Computed values

crystal; space group; system; method; result
NiCu2; Fm-3m; -; LAK; calculated electronic band gap 0.00 eV
cubic Ag3Hg; Pm-3m; using the HgTi3 cell parameters; DFT-LDA; bulk modulus K 155 GPa
tetragonal ordered Mg0.5Zn0.5O; P-4m2; under biaxial strain of +2.4% in the (001) plane; DFT (PBE); strain perpendicular to the (001) plane -3.804 %
orthorhombic Al4As2PSb; Amm2; -; DFT (PBEsol); atomic volume 23.8 Å³ per atom